{"formula": "ordered MgSnP1.5As0.5", "sg": "C2", "case": "point defect Si_{P} (site 1 of 2), sublattice concentration 1/12", "xc": "r²SCAN", "calculated width of the largest electronic gap close to EF [eV]": 0.588, "calculated energy of the lowest unoccupied state relative to the highest occupied state [eV]": 0.353}
{"formula": "Mo3VSe7Te", "sg": "Cm", "xc": "rVV10", "calculated E_gap [eV]": 0.00}
{"formula": "HfMoN", "sg": "P3m1", "case": "point defect P_{N}, sublattice concentration 1/9", "xc": "LDA", "remark": "doubtful: it includes the strain energy of another functional's geometry", "substitution energy [eV]": 2.04}
{"formula": "Y2Al3Si2", "sg": "C2/m", "xc": "HISS", "DOS near EF (about ±0.4 eV) [states/eV per atom]": 0.227}
{"formula": "Au6GeBi2", "sg": "P-3m1", "case": "(0001) surface, 5.8 Å film", "xc": "HSE", "calculated E_gap [eV]": 0.00}
{"formula": "Pd3Ag4", "sg": "Immm", "case": "(100) facet, 4.2 Å thick", "xc": "HSE", "remark": "doubtful", "work function [eV]": 4.37}
{"formula": "YSc4CuS8", "sg": "R3m", "case": "neutral point defect V_{Sc} (4-fold site), 28-atom cell, chemical potentials of the pure elements", "xc": "r²SCAN+D3(BJ)-ATM", "energy of formation [eV]": 7.78}
{"formula": "TaW3S2Se6", "sg": "Pm", "xc": "optB88-vdW", "DOS near EF (about ±0.4 eV) [states/eV per atom]": 0.271}
{"formula": "WSTe", "case": "neutral point defect V_{W} (12-fold site) in a sheet, 36-site supercell", "xc": "LDA", "CBM depth below vacuum [eV]": 4.78}
{"formula": "Ge3SiC", "sg": "C2/m", "case": "B substituting for C, 1 in 6", "xc": "r²SCAN", "substitution energy [eV]": -1.47}
{"formula": "Cu3SbTe4", "sg": "I-42m", "case": "(100) facet, 12.1 Å thick", "xc": "r²SCAN", "surface energy γ [J m-2]": 0.46}
{"formula": "VNiP", "sg": "P-62m", "case": "neutral V vacancy, 27-atom cell", "xc": "SCAN+rVV10", "DOS near EF (about ±0.4 eV) [states/eV per atom]": 0.758}
{"formula": "LiIn2BiSe2", "sg": "I-4m2", "xc": "r²SCAN", "shear modulus (VRH average) [GPa]": 15.22, "aggregate Young's modulus Y (VRH) [GPa]": 39.66, "elastic constant C11 [GPa]": 66.79, "elastic constant C12 [GPa]": 18.50, "elastic constant C13 [GPa]": 26.72, "elastic constant C33 [GPa]": 35.45}
{"formula": "PbO", "sg": "P63mc", "xc": "HSE", "remark": "doubtful: it includes the strain energy of another functional's geometry", "formation energy per atom [eV/atom]": -0.97, "observed": "PbO (litharge, P4/nmm): formation enthalpy -51.5 kcal/mol (298 K)"}
{"formula": "Au3Ag7", "sg": "C2/m", "xc": "GGA-PBEsol", "volume [Å³/atom]": 16.7}
{"formula": "Rb2GeCl4Br2", "sg": "I4/mmm", "case": "point defect Se_{Cl}, sublattice concentration 1/16", "xc": "r²SCAN", "unit-cell parameter a [Å]": 7.278, "lattice parameter c [Å]": 10.07, "d_avg (doped site to nearest atom) [Å]": 2.399, "ΔV_atom/V_atom [%]": 0.749}